WC predicts that monoclinic As1 Au1 Te4 (C2/m) (+1.5% uniaxial deformation along [100], cell otherwise fixed) has a theoretical bandgap of 0.00 eV.